Computed values

| crystal | symmetry | theory | formation energy [eV per atom] |
|---|---|---|---|
| In₅AlP₅Bi | P3m1 | PET-OMAD-S (machine-learned potential) | -0.16 |